Simulation summary

OH-terminated amorphous InGaZnO$_4$ (6.9 OH nm⁻²), surface Ga atom (bonded to 3 O, and to O of the adsorbate; 1.1 Å below the adsorbate-free surface's top heavy atom) beside the adsorbed product of the step O-GaMe2* + H2O → O-GaMe(OH)* + CH4 (earlier: GaMe3 binds at O-H and loses Me as CH4), adsorption density 0.86 nm⁻² by HSE06 ΔSCF on r2SCAN+rVV10 geometries (remark: its lab check passed, but had no case like this; one small patch, and a learned potential made the glass; the surface is metastable, as it has a lower form; its calibration, in a metal, may not carry over; the product may have lower forms) → Ga 2p3/2 core-level binding energy (CLBE, from the surface's pre-adsorption vacuum level, aligned to one measured peak) 1122.68 eV